Computed values

r2SCAN with HSE06 band edges predicts that RhAs/AlGaN₂(101̄0) (remark: this method failed its lab check) has an electron barrier of 2.12 eV and a hole barrier of 2.06 eV.
r2SCAN gives interfacial Se occupying the N site at the Pd(001)/GaN(0001) contact (areal density 1.42 × 10¹⁴ cm⁻²) (remark: the reference site may not be converged; a lone dopant may differ; an idealized interface; this method failed its lab check on Si and Ge) a segregation energy (from the interior of GaN) of -2.40 eV.
r2SCAN+rVV10 with HSE06 band edges predicts that an orthorhombic LaYO₃(110)/h-YInO₃(112̄0) heterostructure has a valence offset (film less substrate) of 0.04 eV and a conduction offset (film less substrate) of 2.83 eV.
r2SCAN+rVV10 gives bilayer Nb2CuS4 a normal stiffness of 79.8 GPa/nm, a shear stiffness of 11.4 GPa/nm and a gap between the layers' outermost nuclei of 3.040 Å.
HSE06 with spin–orbit coupling predicts that AlAs0.4375Sb0.5625/In0.8125Al0.1875As on InP(110) has an electron barrier from the first layer into the second of -0.679 eV, a hole barrier from the first layer into the second of 0.053 eV, a calculated first layer's gap of 1.399 eV and a calculated second layer's gap of 0.773 eV.
HSE06 with spin–orbit coupling gives Ge/In0.125Al0.375Ga0.5As on Ge(110) a hole barrier from the first layer into the second of 0.736 eV, a calculated first layer's gap of 0.716 eV and a calculated second layer's gap of 1.701 eV.
r2SCAN+rVV10 gives TiAl(101) on a W-ended W₂B(001) (CuAl2 structure) substrate (remark: this method failed its lab check) a work of separation of 5.04 J/m², a work of adhesion (at most twice the metal's surface energy) of 4.09 J/m² and a contact angle of 0 degrees.
r2SCAN+rVV10 with HSE06 band edges predicts that a chalcopyrite MgGeP₂(110)/tetragonal AgGaS₂(110) heterostructure (remark: not checked against measurements) has a valence offset (film less substrate) of 0.41 eV and a conduction offset (film less substrate) of 0.23 eV.
r2SCAN with HSE06 band edges gives the a-HfO₂/crystalline Zr₃Ti interface, with 4.5 interfacial O atoms per nm² (remark: a learned potential made the glass; doubtful) a hole barrier of 4.452 eV.
r2SCAN+rVV10 predicts that Zn(0001) on a La₂SiO₅(100) (X1 oxyorthosilicate structure) substrate has a spacing of 2.63 Å.
r2SCAN+rVV10 predicts that hexagonal VB₂(101̄1) covered by hexagonal Cr₂AlC(0001) has a work of separation of 4.82 J/m², a shortest distance across of 2.02 Å and a contact potential of 0.02 eV.
r2SCAN+rVV10 gives Fm-3m Th(110) on F-43m LuNiSb(110) a shortest distance across of 2.80 Å and an interface dipole of -0.52 eV.